According to GGA-PBEsol, RuCoNi (space group I4mm, No. 107) has a lowest ω_opt(Γ) (< 0 if imaginary) of 176.5 cm^-1.
According to HSE, Ni on the Cu site (Ni_{Cu}) (site 3 of 3) in Mg3IrCu2 (space group P-3m1, No. 164) (1-in-12 replacement) has a substitution energy E_sub of -0.02 eV.
According to SevenNet-l3i5 (machine-learned potential), a neutral Zn vacancy (V_{Zn}) (next to 4 Se) in Hg2Zn3Se4Te (space group R3m, No. 160) (relative to the pure elements, supercell of 40 atoms) has a formation enthalpy of 2.36 eV.
At the MS-PBEl level, Sb substituting for Se in Cd2SeTe (space group Pmc21) (1 in 8) (remark: doubtful: the moment doesn't fit the electron count, so bands are partly filled on this k-mesh) shows a calculated largest spacing between adjacent energy levels near the Fermi level of 0.450 eV and a calculated electronic gap between occupied and empty levels of 0.000 eV.